Simulation summary

FrRbPa2Te6 in #225
functional: r2SCAN+rVV10
E_form: -1.10 eV/atom

Mn4N3 in R-3m
functional: DFT (r2SCAN)
E_form: -0.54 eV/atom

YCrNbO6 in #33
functional: r2SCAN+U
E_form: -3.01 eV/atom

cuprite (Cu2O)
functional: DFT (r2SCAN)
E_form: -0.49 eV/atom
experiment: formation enthalpy = -168.6 kJ/mol, or -0.5825 eV/atom (cuprite, 298 K)

Sr4S3 in #166
functional: DFT (r2SCAN)
E_form: -2.07 eV/atom

Ca3IrO5 in C2/m
functional: DFT (r2SCAN)
E_form: -2.45 eV/atom

Lu2MoO5 in #83
functional: DFT (r2SCAN)
E_form: -3.19 eV/atom

LaAu3C3 in #12
functional: DFT (r2SCAN)
E_form: -0.38 eV/atom